Within HSE06, rhombohedral YBiO₃(0001) surface (space group R3̄) (4.9 Å slab) is found to have an IP of 3.67 eV.

monoclinic ordered Mg₀.₂Cd₀.₆Hg₀.₂Te(010) surface (space group Cm) (4.6 Å slab) was studied in WC, where its IP equals 5.41 eV.

Within HSE12s, a hafnium dopant on a zirconium site (Hf_Zr) in a sheet of ordered Zr₀.₅Ti₀.₅S₂ (site fraction 1/6) is found to have an IP of 6.86 eV.

Within HISS, the (110) surface of Cu2GeS3 (space group Cmc21) (11.1 Å film) is found to have an IP of 6.30 eV.

Within HSE06, trigonal ordered Ga₀.₂₅Al₀.₇₅P₀.₅As₀.₅(112̄0) surface (space group P3m1) (7.9 Å slab) is found to have an IP of 6.00 eV.

trigonal Zn₃S₂Te(112̄0) surface (space group P3m1) (4.0 Å slab) was studied in HISS, where its IP equals 6.79 eV.

A sheet of HfSn4S9Se (space group Cm) (1 layer) was studied in rVV10, where its IP equals 6.28 eV.

rhombohedral ordered Sn₀.₂₅Ge₀.₇₅S₀.₅Se₀.₅(112̄0) surface (space group R3m) (7.8 Å slab) was studied in HSE06, where its IP equals 5.10 eV.

The (110) surface of Sc2InAlN4 (space group P4/mmm) (4.4 Å film) was studied in HSE06, where its IP equals 4.39 eV.

trigonal CsCaSbCl₆(112̄0) surface (space group P312) (14.0 Å slab) was studied in HSE06, where its IP equals 7.24 eV.

Within rMGGAC, monoclinic ZrHgS₂(100) surface (space group C2/c) (6.2 Å slab) is found to have an IP of 5.45 eV.

Within HSEsol+SOC, a sheet of HBiSe2O6 (space group Cc) (2 layers) (remark: doubtful) is found to have an IP of 6.83 eV.